First-principles data

r2SCAN gives trigonal Al2TeO6 (No. 150) a density of 5.33 g/cm³, an energy above competing phases of 66 meV/atom and a cohesive energy of 5.26 eV/atom.
HSE06 predicts that triclinic Ag16Cu8SbO32P7 (No. 1) has a calculated band gap of 1.39 eV.
r2SCAN+rVV10 gives trigonal W4K2O13 (No. 147) a shear modulus of 56 GPa and a Young's modulus of 141 GPa.
vdW-DF3-opt2 gives orthorhombic TiZr3Ba8Se2S14 (No. 65) a density of 4.44 g/cm³ and an energy above competing phases of 6 meV/atom.